DFT results

| crystal | symmetry | functional | colour CIELAB (b*) | colour CIELAB (C*) |
|---|---|---|---|---|
| AgCu$_7$ | Fm-3m | r²SCAN | 9 | 9 |